We ran ωB97M-V//ωB97X-D3(BJ) on the gas-phase dissociation ZnCl(hfac) → Zn(hfac) + Cl (hfac: hexafluoroacetylacetonato) (remark: not checked against measurements) and found that its bond dissociation energy at 0 K is 4.47 eV.
When a Ga atom (with a share of the trapped electrons; neighbours O at 1.88, 1.88 and 1.97 Å; nearest metal Zn at 2.51 Å; 1.41 Å from the defect) at an O vacancy (charge 0; the missing O was bonded to 2 Ga and 1 Zn; nearest metals Ga at 1.4 Å, Zn at 1.4 Å, Ga at 2.1 Å, Zn at 3.5 Å and Zn at 3.6 Å) in amorphous InGaZnO4 (cooled at 3 K/ps) is calculated with LAK ΔSCF on r2SCAN geometries (remark: not checked against measurements; a learned potential made the glass), the Ga 2p core-level shift (CLS) from the mean Ga binding energy in the pristine film is -0.93 eV.
We ran harmonic transition-state theory on RPBE//rev-vdW-DF2 on the fragmentation of adsorbed SiH3SiH2SiH2 into SiH3SiH2 and SiH2 adspecies on Si-terminated t-MoSi2(112) and found that its base-10 logarithm of the forward reaction rate constant in s⁻¹ at 200 °C is 5.1, its base-10 logarithm of the forward reaction rate constant in s⁻¹ at 300 °C is 6.5, its base-10 logarithm of the forward reaction rate constant in s⁻¹ at 400 °C is 7.4 and its common logarithm of the rate constant of the back reaction in s⁻¹ per site, at 300 °C and unit coverages is 2.8.
We ran a collision-limit estimate on ωB97M(2)//PBE0-D3(BJ) on the gas-phase reaction BMe2(NH2) → BMe2 + NH2 (remark: not checked against measurements) and found that its maximum possible log10 k∞ at 200 °C, k∞ in s⁻¹ is -44.1, its maximum possible log10 k∞ at 300 °C, k∞ in s⁻¹ is -33.0 and its maximum possible log10 k∞ at 400 °C, k∞ in s⁻¹ is -25.2.
We ran DD-PBE0 on HSE06 geometries on an oxygen divacancy in baddeleyite-type HfO2 (charge -1, spin 1/2, on the O site with 4 Hf at a mean 2.20 Å and the O site with 4 Hf at a mean 2.20 Å, about Ci symmetry, nucleus: O with 3 Hf at 2.05 to 2.10 Å, 2.05 Å from the atom with the most spin, mean of 2 alike) and found that its isotropic hyperfine interaction with the oxygen-17 nucleus is 2.06 MHz, its ¹⁷O axial hyperfine parameter b with A∥ = a + 2b is -1.56 MHz, its ¹⁷O quadrupole coupling constant is -0.75 MHz and its Voronoi atomic spin population ρ is 0.017 electrons.
We ran transition-state theory on HSE06-D3(BJ)//r2SCAN+rVV10 on the reaction PH2* → PH* + H* (decomposition of an adsorbed fragment; the group's H moves to a surface Si atom that is two bonds from its site, and its P atom bonds to a surface Si atom that is two bonds from its site) at the two atoms of one dimer (Si-PH2 and Si-H) on otherwise clean Si(001)-2×1 with an in-plane strain of +3.0% (2.51 nm² slab cell) (remark: r2SCAN+rVV10 missed its lab check on barriers; a bare dimer is flat rather than buckled in some state; a spin crossing wasn't calculated; on this stretched face a flat dimer may be lower) and found that its log₁₀ of the first-order rate constant for crossing the barrier from the start of the path, in s⁻¹, at 400 °C is 5.9, its log₁₀ of the first-order rate constant for crossing the barrier from the start of the path, in s⁻¹, at 600 °C is 7.4, its log₁₀ of the first-order rate constant for crossing the barrier from the start of the path, in s⁻¹, at 800 °C is 8.3 and its log₁₀ of the first-order rate constant for crossing the barrier from the start of the path, in s⁻¹, at 1000 °C is 9.0.
When Be on C's site in 4H-SiC (P63mc) (on the quasi-cubic site of C, net spin 0 μB at charge +2 and 1 μB at charge +1, in a metastable form at charge +1) is calculated with r2SCAN + one-dimensional multiphonon theory with HSE06 coupling (remark: it has rearranged away from the named sites; one charge is never the lowest (negative U); other routes probably dominate; such values missed their lab check badly, and real capture can be far faster), the σ_n (direct multiphonon, 300 K, q = +2) is 5.6e-20 cm².
We ran rev-vdW-DF2 on the H-transfer step from adsorbed Ru(C2H5) to the Ru(10-11) surface, Ru(C2H5)* → Ru(CH3CH)* + H* (remark: this method missed its lab check) and found that its E_a from the adsorbed reactant is 0.60 eV.